crystal, method, energy relative to the P63/mmc structure [meV/atom]
δ-NbN, SevenNet-l3i5 (machine-learned potential), 170.7